Simulation summary

GdIn17GeSe8S9 (space group R3m)
functional: r2SCAN+rVV10
remark: the magnetic order is undecided
maximum local magnetic moment: 6.97 μ_B
spontaneous magnetization: 0.07 T
energy by which FM order is favored over the best competing order: 0.0 meV per magnetic atom

Pt7Te (space group Fm-3m)
functional: r2SCAN+rVV10
E_f: 0.1 eV/atom